With transition-state theory on HSE06-D3(BJ)//r2SCAN+rVV10, we obtain for the reaction Hf(NMe2)4 → HfC8H24N4(H)* (in which the surface's O-H bond parts, with what it took from the surface in brackets; Hf(NMe2)4 = tetrakis(dimethylamido)hafnium) at a full inhibitor layer of chlorotrimethylsilane (bound by SiMe3Cl + H* → SiC3H9* + HCl; 2.5 per nm²) on amorphous HfO2 surface bearing 6.7 OH groups per nm² (1.19 nm² cell, gas at 10 Pa) (remark: not checked against measurements; a product has no bond to the surface, and might desorb; one patch of a glass that a learned potential made; the product can fall back, so it assumes a further step that takes 1 s; with estimated vibrations) a log10 of the net rate per site in s⁻¹, ignoring competing reactions (150 °C) of -13.9, a log10 of the net rate per site in s⁻¹, ignoring competing reactions (250 °C) of -15.2 and a log10 of the net rate per site in s⁻¹, ignoring competing reactions (350 °C) of -16.1.
With rev-vdW-DF2, we obtain for the band of the bend of NH bonded to two Si (the lower in wavenumber of 2 such; one mode per cell) at the reacting site before the step N-H* + SiMe3Cl → N-SiMe2Cl* + CH4 on β-Si3N4(0001) surface terminated with 6.0 NH2 and 6.0 NH per nm² (1.5 nm² cell) (remark: not checked against measurements; less sure, as it couples to atoms that were held) an infrared intensity (per cell, field normal to the surface) of 0.1 km/mol.
Calculations on gaseous HiPr-amd (name: N,N'-diisopropylacetamidine) with ωB97X-D3(BJ) yield a zero-point energy of 6.983 eV.
Calculations on Si at the (11-22)[1-100] symmetric tilt grain boundary in hcp Ru (one solute atom per 0.95 nm²) with PBEsol (remark: only its sign in r2SCAN was checked against measurements) yield a Rice-Wang change in the work of separation per solute atom (negative if embrittling) (solute at its most stable site on either fracture surface) of -1.31 eV.